LDA run on ordered Hf0.5Ti0.5SSe (P-3m1), +1% biaxial strain in the (0001) plane, other dimensions held finished: electronic density of states near the Fermi level (within about 0.2 eV) = 0.250 states/eV per atom
SCAN run on ZrNi2In3 (P6/mmm) finished: electronic density of states near the Fermi level (within about 0.2 eV) = 0.491 states/eV per atom
LDA run on Al5N2P2Sb (I-4m2) finished: electronic density of states near the Fermi level (within about 0.2 eV) = 0.157 states/eV per atom
HSE06 run on AgInGa5 (P4/mmm), -2.4% biaxial strain in the (110) plane finished: electronic density of states near the Fermi level (within about 0.2 eV) = 0.263 states/eV per atom, strain energy per atom = 1.489 meV/atom, ⟨σ_∥⟩ (tension positive) = -0.921 GPa
GGA-PBEsol run on MoAg4 (I4/mmm) finished: electronic density of states near the Fermi level (within about 0.2 eV) = 0.426 states/eV per atom
GGA-PBEsol run on ordered Sn0.5Ge0.5 (P63mc) finished: electronic density of states near the Fermi level (within about 0.2 eV) = 0.040 states/eV per atom, polycrystalline shear modulus in the Voigt-Reuss-Hill approximation = 31.82 GPa, Young's modulus E in the Hill approximation = 79.56 GPa, total energy with respect to the P21 structure = -46.32 meV/atom, VRH Poisson's ratio = 0.250, calculated Vickers hardness (empirical relation) = 4.805 GPa
r²SCAN run on BaSrRh2O6 (P3m1), +3.6% biaxial strain in the (0001) plane finished: electronic density of states near the Fermi level (within about 0.2 eV) = 0.593 states/eV per atom, strain energy per atom = 16.05 meV/atom, ⟨σ_∥⟩ (tension positive) = 4.856 GPa
AM05 run on ZrAuAl (Imma), on the lattice of ZrCuAl finished: electronic density of states near the Fermi level (within about 0.2 eV) = 0.920 states/eV per atom
GGA-PBEsol run on Ti5Ta (Amm2) finished: electronic density of states near the Fermi level (within about 0.2 eV) = 1.411 states/eV per atom
HSE06 run on Cu5Zn4Pb (P4/mmm) finished: electronic density of states near the Fermi level (within about 0.2 eV) = 0.235 states/eV per atom
r²SCAN run on Ag5Li3 (P4/mmm), +0.5% biaxial strain in the (110) plane finished: electronic density of states near the Fermi level (within about 0.2 eV) = 0.325 states/eV per atom, strain energy per atom = 0.004 meV/atom, ⟨σ_∥⟩ (tension positive) = 0.165 GPa
r2SCAN+SOC run on W3Pd2 (I4/mmm), +1% biaxial strain in the (110) plane finished: electronic density of states near the Fermi level (within about 0.2 eV) = 0.723 states/eV per atom
r²SCAN run on BaAgGa3 (I4mm), +3.38% shear strain between [001] and [100] finished: electronic density of states near the Fermi level (within about 0.2 eV) = 0.401 states/eV per atom, strain energy per atom = 3.101 meV/atom, shearing stress = 1.208 GPa
vdW-DF2 run on Zr2GeBiTe2 (P-4m2) finished: electronic density of states near the Fermi level (within about 0.2 eV) = 0.427 states/eV per atom
TPSS run on RuPdSi (P4/nmm), on the lattice of CoPdSi finished: electronic density of states near the Fermi level (within about 0.2 eV) = 0.920 states/eV per atom
r²SCAN run on NiNb2Se6 (C2/m) finished: electronic density of states near the Fermi level (within about 0.2 eV) = 0.194 states/eV per atom
vdW-DF-cx run on Mo2AlN (P63/mmc) finished: electronic density of states near the Fermi level (within about 0.2 eV) = 0.780 states/eV per atom
GGA-PBEsol run on LaY3Co2In2 (Cm), +1% biaxial strain in the (001) plane finished: electronic density of states near the Fermi level (within about 0.2 eV) = 0.733 states/eV per atom, strain energy per atom = 1.367 meV/atom, ⟨σ_∥⟩ (tension positive) = 0.977 GPa
optB88-vdW run on LaCuAl (P-6m2) finished: electronic density of states near the Fermi level (within about 0.2 eV) = 1.052 states/eV per atom, avg. Fermi velocity v_F = 2.777 10⁵ m/s, polycrystalline shear modulus in the Voigt-Reuss-Hill approximation = 20.39 GPa, Young's modulus E in the Hill approximation = 55.10 GPa, elastic tensor component C11 = 114.5 GPa, elastic tensor component C12 = 53.33 GPa
LDA run on Sc3BiN (Pm-3m), on the lattice of Sc3InN finished: electronic density of states near the Fermi level (within about 0.2 eV) = 0.827 states/eV per atom
rMS-RPBEl run on PdPt2BiTe (P21/m) (remark: doubtful: the cells may differ in a second way, such as a distortion that only some of them made, so their differences needn't come from the stated change) finished: electronic density of states near the Fermi level (within about 0.2 eV) = 0.522 states/eV per atom
AM05 run on ZrTi2VC4 (C2/m), -1.2% biaxial strain in the (001) plane (remark: doubtful: the average over energy may be far from the value at the Fermi level itself, and can even change the other way) finished: electronic density of states near the Fermi level (within about 0.2 eV) = 0.293 states/eV per atom
GGA-PBEsol run on ZrPd3 (Pm-3m) finished: electronic density of states near the Fermi level (within about 0.2 eV) = 0.402 states/eV per atom, avg. Fermi velocity v_F = 2.582 10⁵ m/s, polycrystalline shear modulus in the Voigt-Reuss-Hill approximation = 90.14 GPa, Young's modulus E in the Hill approximation = 234.7 GPa, elastic tensor component C11 = 291.4 GPa, elastic tensor component C12 = 150.2 GPa
WC run on ZrIrCuIn (F-43m) finished: electronic density of states near the Fermi level (within about 0.2 eV) = 0.697 states/eV per atom, avg. Fermi velocity v_F = 3.724 10⁵ m/s